Calculated properties

According to r²SCAN, Si substituting for N in CuNO3 in R-3c, no. 167 (1 of 8 replaced) has a substitution energy of -6.63 eV. According to HSE06, Ta substituting for Sc in LaScNi4 in F-43m, no. 216 (1 of 4 replaced) has a density of states within about 0.4 eV of the Fermi level of 0.533 states/eV per atom. At the r²SCAN level, the (100) surface of CuIn2AsTe2 in I-4m2 (8.7 Å film) shows an electron affinity of 4.07 eV. At the HISS+SOC level, Be4CdTe5 in I-4m2 shows a calculated band gap of 2.44 eV.